Simulation summary

* Sc-substituted wurtzite GaN (41.7% cation-site substitution), (0001) film, εxx = εyy = +3%, single SQS cell (Ga28Sc20N48): DFT (LDA) (remark: not checked against measurements) static relative permittivity εr normal to c at constant strain 11.95, static relative permittivity εr along c at constant strain 18.75
* O-doped wurtzite Al0.75Sc0.25N with O on 6.25% of anion sites and charge-compensating vacancies on 2.08% of cation sites, zero stress, one Al35Sc12N45O3 special quasirandom structure (SQS): DFT-r2SCAN static relative permittivity εr normal to c at constant strain 8.89, static relative permittivity εr along c at constant strain 11.54
* wurtzite GaN with Be on 4.17% of the cation sites and O on 4.17% of the anion sites, stress-free, one quasi-random Ga46Be2N46O2 cell: DFT-PBEsol (remark: not checked against measurements) static relative permittivity εr normal to c at constant strain 10.53, static relative permittivity εr along c at constant strain 11.29
* wurtzite-type ZnO with lithium substituted on 25% and scandium on 25% of the cation sites, zero stress, one Zn24Li12Sc12O48 special quasirandom structure (SQS): DFT-r2SCAN (remark: not checked against measurements) static relative permittivity εr normal to c at constant strain 8.97, static relative permittivity εr along c at constant strain 15.95